{"compound": "silanol-terminated SiO2(101) in the α-cristobalite structure, α_OH = 4.9 OH/nm² (single silanols only)", "system": "reaction O-H* + Ni(acac)2 → O-Ni(acac)* + Hacac (first ligand exchange), 1.63 nm² surface cell", "method": "rev-vdW-DF2//r2SCAN+rVV10", "remark": "r2SCAN+rVV10 missed its lab check on barriers; a spin crossing wasn't calculated", "overall energy barrier including desorption (largest rise from any state to a later one) [eV]": 2.03}
{"compound": "fluorinated monoclinic HfO2(-111), with 18.3 F per nm²", "system": "ligand transfer F* + GeCl4 → Cl* + GeFCl3, which hands Cl to a top Hf atom (originally bonded to 5 F and 3 O), 1.31 nm² cell", "method": "rev-vdW-DF2//r2SCAN+rVV10", "remark": "r2SCAN+rVV10 missed its lab check on barriers; other bonds change too; the product has a lower form; the starting site has a lower form; the surface is metastable, as it has a lower form", "overall barrier including desorption (largest rise from any state to a later one) [eV]": 1.74}
{"compound": "Mo(110) with a terrace F coverage of 3.6 nm⁻²", "system": "etch step *MoF + *F → MoF2(g) (the Mo is an adatom, and takes F from the terrace), 1.12 nm² surface cell", "method": "rev-vdW-DF2//r2SCAN+rVV10", "remark": "not checked against measurements; a higher saddle may lie on the way; the open-shell product is less sure", "overall barrier including desorption (largest rise from any state to a later one) [eV]": 5.30}